Simulation summary

[HSE06] BaIrSbO6 (11-20) surface (P312), 8.0 Å thick (remark: doubtful: the run may have ended in a false, metastable or unconverged electronic or spin state): electron affinity (EA) = 5.57 eV
[HISS] ZnInAsSe (11-20) surface (R3m), 12.5 Å thick: electron affinity (EA) = 3.86 eV
[r²SCAN] Mg2HgZn2Te5 (Imm2), (100) surface, 8.9 Å film: electron affinity (EA) = 3.49 eV
[HISS+SOC] In4GaP4As (I-4m2), (100) surface, 8.2 Å film: electron affinity (EA) = 3.80 eV
[SCAN+rVV10] ZnSe (Pmmn), (010) surface, 12.3 Å film: electron affinity (EA) = 3.79 eV [observed: ZnSe (F-43m): electron affinity = 4.09 eV (300 K)]
[HSE06] KTlCl4 (001) surface (I4_1/a), 11.3 Å thick: electron affinity (EA) = 4.61 eV
[PBEsol] SnGe4C (010) surface (Cm), 7.6 Å thick: electron affinity (EA) = 4.33 eV
[PBEsol+D3] ordered In0.5Al0.5Sb (11-20) surface (R3m), 11.2 Å thick: electron affinity (EA) = 3.99 eV
[r2SCAN+rVV10] CuBiSeTe (R-3m), sheet, 2 layers: electron affinity (EA) = 4.61 eV
[HSE06] CaGeO3 (11-20) surface (R-3), 7.7 Å thick: electron affinity (EA) = 2.65 eV
[HSE12s+SOC] CoI3 (R-3), freestanding sheet, 3-layer: electron affinity (EA) = 4.19 eV
[r²SCAN] KCN (010) surface (Cc), 4.4 Å thick: electron affinity (EA) = 0.86 eV
[EV93] Ga2AsBi (I-42d), (110) surface, 14.9 Å film: electron affinity (EA) = 3.59 eV
[LDA] C3N2H4I (C2/m), freestanding sheet, 1 layer thick: electron affinity (EA) = 3.25 eV
[r2SCAN+SOC] AlBiS2 (R-3m), (11-20) surface, 7.0 Å film: electron affinity (EA) = 4.85 eV
[r²SCAN] Li4CaSb2 (11-20) surface (R-3m), 9.3 Å thick: electron affinity (EA) = 2.64 eV
[vdW-DF3-opt1] Ba2Si (001) surface (Pnma), 14.9 Å thick: electron affinity (EA) = 2.29 eV
[HSE06] YZnPS, neutral P-on-S antisite in a sheet, cell size N_atoms = 32 (remark: doubtful): electron affinity (EA) = 5.80 eV
[LDA] Hf3S4SeTe (Cm), freestanding sheet, 1 layer thick: electron affinity (EA) = 5.21 eV
[r²SCAN] ordered Zr0.75Ti0.25S2, freestanding sheet: electron affinity (EA) = 5.60 eV
[SCAN+rVV10] CsAgS3 (C2/c), (100) surface, 11.2 Å film: electron affinity (EA) = 4.95 eV
[PBEsol] LiAlO2 (110) surface (I4_1/amd), 9.6 Å thick: electron affinity (EA) = 2.07 eV
[PBEsol] ordered In0.6Al0.4Sb (100) surface (I-4m2), 4.5 Å thick: electron affinity (EA) = 4.00 eV
[PBEsol] Ga2AlP2Sb (010) surface (Cm), 4.0 Å thick: electron affinity (EA) = 3.79 eV